First-principles data

Q: What does HSE12s give for P substituting for S (site 2 of 2) in a sheet of In4Se3S (1 in 4)?
A: The E$_{vac}$ − E$_{CBM}$ is 5.5 eV.

Q: What does HSE06 give for a rhombohedral YBiO$_3$(0001) slab [R$\bar{3}$] (19.7 Å film)?
A: The E$_{vac}$ − E$_{CBM}$ is 3.2 eV.